{"formula": "C8H4As2", "sg": "P21/c", "xc": "r²SCAN+D3(BJ)", "formation enthalpy [eV/atom]": 0.37}
{"formula": "Al1 B1 Ir2", "sg": "Cmcm", "xc": "MS1", "remark": "doubtful: it includes the strain energy of another functional's geometry", "formation enthalpy [eV/atom]": -0.53}
{"formula": "Au1 Ge1 Sb1", "sg": "P2₁3", "xc": "DFT-PBEsol", "formation enthalpy [eV/atom]": -0.06}
{"formula": "Ta2Sn", "sg": "P63/mmc", "xc": "DFT-PBEsol", "formation enthalpy [eV/atom]": 0.13}